Task: estimate the r²SCAN result for NiSe (Pca21).
Answer: magnetization M 0.00 Bohr magnetons per atom